When the gas-phase reaction Zr(NEt2)(OMe)3 → Zr(NHEt)(OMe)3 + C2H4 is calculated with PBE0-D3(BJ), the absolute wavenumber of the transition state's imaginary normal mode is 911 cm^-1, the r‡(C···H), breaking is 1.726 angstrom, the r‡(N···C), breaking is 1.537 angstrom and the TS N-H bond distance (bond being made) is 1.144 angstrom.
When the gas-phase reaction CdMe2 + H2O → CdMe(OH) + CH4 is calculated with PBE0-D3(BJ), the absolute wavenumber of the transition state's imaginary normal mode is 1380 cm^-1, the r‡(O···H), breaking is 1.240 angstrom, the r‡(Cd···C), breaking is 2.415 angstrom, the TS C-H bond distance (bond being made) is 1.409 angstrom and the TS Cd-O bond distance (bond being made) is 2.212 angstrom.
When the gas-phase reaction GeEt4 + HF → GeEt3F + C2H6 is calculated with PBE0-D3(BJ), the absolute wavenumber of the transition state's imaginary normal mode is 781 cm^-1, the r‡(F···H), breaking is 1.293 angstrom, the r‡(Ge···C), breaking is 2.370 angstrom, the TS C-H bond distance (bond being made) is 1.266 angstrom and the TS Ge-F bond distance (bond being made) is 2.251 angstrom.
When the gas-phase reaction ZnHF → Zn + HF is calculated with PBE0-D3(BJ), the absolute wavenumber of the transition state's imaginary normal mode is 1144 cm^-1, the r‡(Zn···H), breaking is 1.585 angstrom, the r‡(Zn···F), breaking is 1.935 angstrom and the TS F-H bond distance (bond being made) is 1.590 angstrom.
We ran PBE0-D3(BJ) on the gas-phase reaction InH2(tBu) → InH3 + Me2C=CH2 and found that its absolute wavenumber of the transition state's imaginary normal mode is 989 cm^-1, its r‡(C···H), breaking is 1.639 angstrom, its r‡(In···C), breaking is 2.383 angstrom and its TS In-H bond distance (bond being made) is 1.863 angstrom.
We ran PBE0-D3(BJ) on the gas-phase reaction InH2(nPr) → InH + C3H8 and found that its absolute wavenumber of the transition state's imaginary normal mode is 872 cm^-1, its r‡(In···H), breaking is 1.708 angstrom, its r‡(In···C), breaking is 2.539 angstrom and its TS C-H bond distance (bond being made) is 2.035 angstrom.
When the gas-phase reaction TaF4(NEt2) → TaF4(NHEt) + C2H4 is calculated with PBE0-D3(BJ), the absolute wavenumber of the transition state's imaginary normal mode is 1408 cm^-1, the r‡(C···H), breaking is 1.258 angstrom, the r‡(N···C), breaking is 2.335 angstrom and the TS N-H bond distance (bond being made) is 1.608 angstrom.
When the gas-phase reaction NbBr5 + H2O → NbBr4(OH) + HBr is calculated with PBE0-D3(BJ), the absolute wavenumber of the transition state's imaginary normal mode is 490 cm^-1, the r‡(O···H), breaking is 1.440 angstrom, the r‡(Nb···Br), breaking is 3.052 angstrom, the TS Br-H bond distance (bond being made) is 1.547 angstrom and the TS Nb-O bond distance (bond being made) is 2.012 angstrom.
We ran PBE0-D3(BJ) on the gas-phase reaction GaEt3 + HF → GaEt2F + C2H6 and found that its absolute wavenumber of the transition state's imaginary normal mode is 828 cm^-1, its r‡(F···H), breaking is 1.111 angstrom, its r‡(Ga···C), breaking is 2.160 angstrom, its TS C-H bond distance (bond being made) is 1.477 angstrom and its TS Ga-F bond distance (bond being made) is 2.121 angstrom.
We ran PBE0-D3(BJ) on the gas-phase reaction La(iPrCp)3 + NH3 → La(iPrCp)2(NH2) + iPrCpH and found that its absolute wavenumber of the transition state's imaginary normal mode is 542 cm^-1, its r‡(N···H), breaking is 1.642 angstrom, its r‡(La···C), breaking is 3.127 angstrom, its TS C-H bond distance (bond being made) is 1.243 angstrom and its TS La-N bond distance (bond being made) is 2.398 angstrom.
We ran PBE0-D3(BJ) on the gas-phase reaction Zn(NEtMe)2 → Zn(NHMe)(NEtMe) + C2H4 and found that its absolute wavenumber of the transition state's imaginary normal mode is 1100 cm^-1, its r‡(C···H), breaking is 1.690 angstrom, its r‡(N···C), breaking is 1.549 angstrom and its TS N-H bond distance (bond being made) is 1.155 angstrom.
We ran ωB97M-V on the gas-phase reaction Mo(NMe2)6 → MoH(NMe2)5 + MeN=CH2 and found that its absolute wavenumber of the transition state's imaginary normal mode is 312 cm^-1, its r‡(C···H), breaking is 1.618 angstrom, its r‡(Mo···N), breaking is 2.695 angstrom and its TS Mo-H bond distance (bond being made) is 1.675 angstrom.